{"formula": "HF-treated ZnO(10-10) (wurtzite, bare before treatment, 1.5 molecules adsorbed per nm²)", "case": "lateral cell area of 1.34 nm²", "xc": "rev-vdW-DF2//r²SCAN+rVV10", "shift of the vacuum level from the unmodified surface, relative to the potential deep in the slab [eV]": 0.56}
{"formula": "initially clean amorphous HfO2 with 2.5 O atoms per nm² each replaced by 2 Cl", "case": "lateral cell area of 1.20 nm²", "xc": "HSE06//r²SCAN+rVV10", "remark": "a rebuilt layer, which a real surface needn't reach; one patch of a glass that a learned potential made", "shift of the vacuum level from the unmodified surface, relative to the potential deep in the slab [eV]": 0.78}
{"formula": "initially bare Si(100), with buckled dimers (p(2×2)), after adsorbing 0.8 HF per nm²", "case": "1.18 nm² cell", "xc": "RPBE//r²SCAN+rVV10", "remark": "r2SCAN+rVV10 missed its lab check on level shifts", "shift of the vacuum level from the unmodified surface, relative to the potential deep in the slab [eV]": 0.11}
{"formula": "hydroxylated anatase TiO2(001) with 4.7 singly coordinated OH per nm², after adsorbing 0.8 HCl per nm²", "case": "lateral cell area of 1.28 nm²", "xc": "HSE06//r²SCAN+rVV10", "remark": "a rebuilt layer, which a real surface needn't reach", "shift of the vacuum level from the unmodified surface, relative to the potential deep in the slab [eV]": -0.28}
{"formula": "2D MoS2 (one monolayer thick) after uptake of 2.9 F atoms per nm²", "case": "lateral cell area of 1.40 nm²", "xc": "RPBE//r²SCAN+rVV10", "remark": "a rebuilt layer, which a real surface needn't reach; its electronic state is in doubt", "shift of the vacuum level from the unmodified surface, relative to the potential deep in the slab [eV]": 0.20}
{"formula": "initially bare Si0.5Ge0.5(100), with buckled dimers (p(2×2)), after adsorbing 9.8 F per nm²", "case": "lateral cell area of 1.23 nm²", "xc": "rev-vdW-DF2//r²SCAN+rVV10", "remark": "a rebuilt layer, which a real surface needn't reach; one random arrangement of the alloy; r2SCAN+rVV10 missed its lab check on level shifts", "shift of the vacuum level from the unmodified surface, relative to the potential deep in the slab [eV]": 0.96}
{"formula": "β-Si3N4(0001) terminated by 6.0 NH2 and 6.0 NH per nm², after substitution of 4.0 NH2 per nm² by Br", "case": "lateral cell area of 1.50 nm²", "xc": "rev-vdW-DF2//r²SCAN+rVV10", "shift of the vacuum level from the unmodified surface, relative to the potential deep in the slab [eV]": 1.58}
{"formula": "a rearranged form of amorphous SiO2 with OH, after replacing 0.7 OH per nm² by F", "case": "1.45 nm² cell", "xc": "RPBE//r²SCAN+rVV10", "remark": "one patch of a glass that a learned potential made", "shift of the vacuum level from the unmodified surface, relative to the potential deep in the slab [eV]": 0.16}